Calculated properties

Formula, Space group, Case, Method, Remark, Substitution energy [eV]
Cu2LaZn4, "I4/mmm, tetragonal", "Ca(La), 1 out of 4", DFT (r2SCAN), -, 0.11
Pt2SnU, "P63/mmc, hexagonal", "In(Sn), 1 out of 8", SevenNet-0 (machine-learned potential), -, -0.57
Si9Sn, "I-4, tetragonal", "Al(Sn), 1 out of 4", DFT (r2SCAN), doubtful, 0.36
Bi2Sb2Se3Te3, -, "S(Se) (3-fold site) in a sheet, 1 out of 6", PBEsol+D3, doubtful: it includes the strain energy of another functional's geometry, 0.01
BiIrTi6, "Pm-3, cubic", "Ni(Ir), 1 out of 4", DFT (PBEsol), -, 1.55
NTi3Zn3, "Fd-3m, cubic", "Co(Zn) (6-fold site), 1 out of 12", r2SCAN+rVV10, -, 0.47
Ca2PdIn, P4/mmm, "Cd substituting for In, 1 in 8", DFT (PBEsol), -, 0.21
AgAsBr6Fr2, "Fm-3m, cubic", "Ba(Fr), 1 out of 8", MS-PBEl, doubtful: it includes the strain energy of another functional's geometry, -1.62
S6Se4Sn4Ta, "P3m1, trigonal", "N(S) (site 6 of 6), 1 out of 18", HSE06+D3(BJ), -, 3.16
CHfNTi, "P4mm, tetragonal", "B(C) (site 1 of 3), 1 out of 12", SevenNet-l3i5 (machine-learned potential), -, 1.36
BaO6PbZr2, "Cm, monoclinic", "H(O) (site 4 of 4), 1 out of 18", hybrid DFT (HSE06), doubtful: it includes the strain energy of another functional's geometry, 5.47
GaSi2Ta5, "Fmmm, orthorhombic", "Cd(Ga), 1 out of 4", MACE-MPA-0 (machine-learned potential), -, 2.20